With ωB97X-D3(BJ), we obtain for the transition state of the gas-phase ligand exchange Co(Me-amd)2 + BH3 → CoH(Me-amd) + BH2N(C(CH3)(NCH3))(CH3) (quartet path, step 2 of 2; Me-amd: N,N'-dimethylacetamidinate) a magnitude of the imaginary vibrational frequency of 29 1/cm, a net charge of the first reactant fragment from Hirshfeld population analysis of 0.22 e and a N_α − N_β on the first reactant fragment of 2.93.

Calculations on the RhCl3F3 + HCl → RhCl4F2 + HF TS (protolysis, gas phase) (2S+1 = 4) with ωB97X-D3(BJ) yield a magnitude of the imaginary vibrational frequency of 123 1/cm, a Cl–Cl distance (additional bond between the reactants) of 2.53 Å, a MBO of the additional inter-reactant Cl–Cl bond of 0.43, a net charge of the first reactant fragment from Hirshfeld population analysis of -0.07 e and a N_α − N_β on the first reactant fragment of 2.38.

Calculations on the transition structure for RuH(CH2CHCHCH2)(CH3)(CO)2 formation from Ru(CH2CHCHCH2)(CO)2 and CH4 by gas-phase oxidative addition (step 2 of 2 on the singlet surface) with ωB97X-D3(BJ) yield a magnitude of the imaginary vibrational frequency of 752 1/cm and a net charge of the first reactant fragment from Hirshfeld population analysis of 0.10 e.

Calculations on the transition state of the gas-phase ligand exchange Ru(Me-amd)2(CO)2 + BCl3 → Ru(Me-amd)Cl(CO)2 + BCl2N(C(CH3)(NCH3))(CH3) (singlet path, step 2 of 2; Me-amd: N,N'-dimethylacetamidinate) with ωB97X-D3(BJ) yield a magnitude of the imaginary vibrational frequency of 131 1/cm and a net charge of the first reactant fragment from Hirshfeld population analysis of 0.33 e.

With ωB97X-D3(BJ), we obtain for the transition state for the gas-phase silylation reaction NbBr5 + Si2Cl6 → Nb(SiCl3)Br4 + SiBrCl3 (singlet pathway) a magnitude of the imaginary vibrational frequency of 164 1/cm, a Nb···Cl separation in the additional bonding contact between the reactants of 2.60 Å, a Nb-Cl MBO (additional reactant–reactant bond) of 0.56 and a net charge of the first reactant fragment from Hirshfeld population analysis of 0.23 e.

With ωB97X-D3(BJ), we obtain for the transition state of the gas-phase ligand exchange SiF4 + TiCl4 → SiClF3 + TiCl3F (singlet path) a magnitude of the imaginary vibrational frequency of 78 1/cm and a net charge of the first reactant fragment from Hirshfeld population analysis of -0.15 e.

With ωB97X-D3(BJ), we obtain for the transition state of the gas-phase protolysis TaCp(CO)4 + HCl → TaCl(CO)4 + CpH (singlet pathway) a magnitude of the imaginary vibrational frequency of 268 1/cm and a net charge of the first reactant fragment from Hirshfeld population analysis of 0.42 e.

Calculations on the second transition state in the aqueous cleavage of the Ti-N bond of Ti(OOH)(OH)2-NHTi(OH)3 (a cluster model of titanium nitride in peroxide) by HF (3 further explicit waters, etchant at 1 mol/L, a path on which the metal first binds the new group; at this point: Ti-N breaks) with B3LYP-D4/C-PCM yield a magnitude of the imaginary vibrational frequency of 85 1/cm.

With ωB97X-D3(BJ), we obtain for the RuCl2(CO)3 + HI → RuClI(CO)3 + HCl TS (protolysis, gas phase) (singlet pathway) a magnitude of the imaginary vibrational frequency of 281 1/cm and a net charge of the first reactant fragment from Hirshfeld population analysis of -0.16 e.

Calculations on the activated complex through which Mo(CH3)2F4 and Al(CH3)3 exchange ligands in the gas phase to form Mo(CH3)3F3 and Al(CH3)2F (singlet pathway) with ωB97X-D3(BJ) yield a magnitude of the imaginary vibrational frequency of 175 1/cm and a net charge of the first reactant fragment from Hirshfeld population analysis of 0.21 e.

With ωB97X-D3(BJ), we obtain for the transition state of the gas-phase protolysis Zn(C2H5)2 + H2O2 → Zn(C2H5)(OOH) + C2H6 (singlet path) a magnitude of the imaginary vibrational frequency of 1201 1/cm and a net charge of the first reactant fragment from Hirshfeld population analysis of 0.17 e.

Calculations on the activated complex in the gas-phase protolytic reaction Co(CH2CHCH2)(CO)3 + CH3CH(CH3)OH → Co(CH3CH(CH3)O)(CO)3 + CH3CHCH2 (on the triplet potential energy surface) with ωB97X-D3(BJ) yield a magnitude of the imaginary vibrational frequency of 1169 1/cm, a net charge of the first reactant fragment from Hirshfeld population analysis of 0.03 e and a N_α − N_β on the first reactant fragment of 1.90.